C2H2* → 2 CH* on Si-precovered Ir(111) (16.5 Si/nm²) (1.03 nm² of surface per periodic cell) was studied in rev-vdW-DF2 (remark: the layer has a lower arrangement that the search missed; the surface itself rearranges; the layer is metastable), where its breaking C–C bond length in the transition state equals 2.49 Å, its magnitude of the imaginary frequency at the transition state in the rigid-slab approximation equals 422 1/cm, its net Bader charge of the adsorbate at the transition state equals -2.87 e and its zero-point energy correction to the forward activation energy equals -0.09 eV.
Within r2SCAN with semicore states, a Ga atom (bonded to 4 O at 1.82 to 1.94 Å) in low-density amorphous structure of InGaZnO4 at 5.53 grams per cubic centimetre (undefected host, quenched structure no. 2) (remark: such values missed their lab check; a learned potential made the glass) is found to have a C_Q (e²qQ/h) of ⁷¹Ga of 19.0 MHz.
Within r2SCAN-D4//ωB97X-D3(BJ), dissociative electron ionisation of an isolated HfCl4(PH3) molecule into HfCl4⁺, neutral PH3 and 2 outgoing electrons (remark: not checked against measurements) is found to have a thermodynamic threshold (T = 0 K) of 11.59 eV.
Within r2SCAN+rVV10, a free-standing (101) slab of tetragonal (P42/nmc) HfO2 with 6 cation layers (indexed on a 3.6 × 3.6 × 5.2 Å cell, bare, doped with 1 La for Hf and 1 interstitial H per 45 Å² cell, dopants in the second cation layer) (remark: not checked against measurements; the doped film is only metastable; the k-mesh can miss a band edge) is found to have an ionization energy of the surface near the dopants of 7.01 eV, an ionization energy at the surface far from the dopants of 6.92 eV, an E_vac − E_CBM at the surface near the dopants of 2.76 eV, an electron affinity (EA) at the face farther from the dopants of 2.67 eV and a computed energy gap (counting any surface states) of 4.2 eV.
Within scalar-relativistic PBE0, an isolated pair of neutral Pt and Bi atoms (lowest electronic state found, classical scattering by the repulsive part of the potential, by centre-of-mass energy) (remark: not checked against measurements) is found to have a diffusion cross-section Q⁽¹⁾ at E = 100 eV of 6.14 Å², a diffusion cross-section Q⁽¹⁾ at E = 300 eV of 4.13 Å², a diffusion cross-section Q⁽¹⁾ at E = 1000 eV of 2.44 Å² and a diffusion cross-section Q⁽¹⁾ at E = 3000 eV of 1.41 Å².
the intermediate (INT) along the aqueous-phase pathway for Ge–Si bond breaking by the HF2⁻ anion in the GeH(OH)2-SiH3 cluster model of SiGe (3 further explicit waters, etchant at 1 mol/L, direct path with no adduct; at this point: with the bond broken and a new group on the center) was studied in ωB97M-V/SMD//B3LYP-D4, where its q_IAO(central Ge) equals 1.54 e, its intrinsic atomic orbital (IAO) charge of the departing silicon equals -0.25 e and its new-bond Ge–F Wiberg index equals 0.60.
Within LAK on r2SCAN geometries, an O atom (bonded to 1 In, 1 Ga and 1 Zn; 3.87 Å from the defect) at an O vacancy holding one H (charge -1; as H on metal; the missing O was bonded to 3 Ga; nearest metals Ga at 1.4 Å, Zn at 2.0 Å, Ga at 2.3 Å, Zn at 3.0 Å and Ga at 3.2 Å) in non-crystalline In–Ga–Zn oxide with [In]:[Ga]:[Zn] = 1:2:1 (remark: such values missed their lab check; a learned potential made the glass; metals trap two of the electrons, and in HSE06 such forms are almost never as stable as charge +1) is found to have an electric quadrupole coupling constant C_Q of the O-17 nucleus of 5.65 MHz.
Mg at the Si position in β-Si3N4 (P63/m, #176) (charge state 0, 2 unpaired spins, defect concentration 1e20 cm⁻³, isotropic average) was studied in r2SCAN + T-matrix and Boltzmann transport (remark: this method missed its lab check; leaves out scattering by the defect's spin or reorientation; this method makes the pure crystal's conductivity far too high; the force constants are rough; sensitive to a small gap between the defect's levels), where its phonon heat conductivity at a temperature of 200 K equals 106 W/mK, its phonon heat conductivity at a temperature of 400 K equals 61.9 W/mK and its phonon heat conductivity at a temperature of 600 K equals 45.7 W/mK.
Within PBE0-D3(BJ)/SMD//B3LYP-D4 with 12 explicit outer waters, aqueous-phase ligand substitution ([Ag(H2O)4]⁺ + NH2OH → [Ag(NH2OH)(H2O)2]⁺ + 2 H2O) (ligand, in any protonation state: hydroxylamine) (remark: the same calculation in ωB97M-V/SMD missed its lab check; the method's mean absolute error on like measurements is 2.2 log units) is found to have a base-10 logarithm of the binding constant K at 25 °C of 2.5.
a free-standing (101) film of 8 cation layers cut from polar orthorhombic (Pca21) ZrO2 (polar axis c, with 4 H2O taken up on each face and 1 × (H⁺ taken off on the positive face and H⁺ added on the negative face) per 37 Å² cell) was studied in r2SCAN+rVV10 (remark: not checked against measurements; some molecules are loosely bound and turn easily; sensitive to the arrangement of H), where its ΔE_vac (P+ surface minus P− surface) equals 1.29 eV and its change in ionization potential relative to the bare film (from the bulk VBM, averaged over both surfaces) equals -1.03 eV.
B at the Ge position in hexagonal GeO2 (charge +1, spin 1, about C1 symmetry, nucleus: O with 1 B at 1.48 Å and 1 Ge at 1.83 Å, 2.4 Å from the atom with the most spin) was studied in PBEsol on HSE06 geometries (remark: a lower, rearranged state exists), where its isotropic ¹⁷O HFCC equals -6.28 MHz, its ¹⁷O axial hyperfine parameter b with A∥ = a + 2b equals -33.5 MHz, its ¹⁷O NQCC equals 6.70 MHz and its spin-up minus spin-down electron count in the atom's Voronoi cell equals 0.450 electrons.
Within transition-state theory on ωB97M-V//r2SCAN+rVV10, H2O adsorbed on a full inhibitor layer of acetic acid (bound by AcOH + OH* → C2H3O2* + H2O; 0.7 per nm²) on SiOCH model surface of methylated a-SiO2 (2.8 Si-CH3/nm², 1.4 OH/nm²) (supercell area 1.45 nm², p_gas = 10 Pa) (remark: r2SCAN+rVV10 missed its lab check on layers' densities and losses; one patch of a glass that a learned potential made; the slab may have a lower form) is found to have a log10 of the equilibrium fractional coverage of the molecular (non-dissociated) precursor state at 250 °C, ignoring its reactions of -6.8.